excess oxygen atom in a-Ti35Si22N43, mean over cells / r2SCAN meta-GGA (remark: not checked against measurements; a learned potential made the glass) / zero-point correction to the activation energy of permeation (from triplet O2 gas) 0.01 eV
Si-C bond-breaking step in wet etching of low-k SiCOH (modeled by the Si(CH3)2(OH)-CH3 cluster) by HF in water, 3 further explicit waters, etchant at 1 mol/L, dissociative path / LC-ωPBE-D3(BJ)/SMD//B3LYP-D4 (remark: this method missed its lab check; the change with temperature is unreliable) / log10 of the Eyring rate per bond in s⁻¹ (80 °C, 1 mol/L of etchant) -11.6
Al3Sc (space group Pm-3m), randomly placed interstitial C atoms, 12.0 per 100 lattice sites / LDA on PBEsol geometries / density of states at the Fermi level 0.36 states/(eV atom)
Cu (111), bare, bis(ethylcyclopentadienyl)ruthenium adsorbed on a full inhibitor layer of methanethiol (bound by MeSH → CH3S* + ½ H2; 6.1 per nm²), 1.48 nm² cell / optB88-vdW//r2SCAN+rVV10 (remark: not checked against measurements) / molecular adsorption energy (negative if bound) -0.97 eV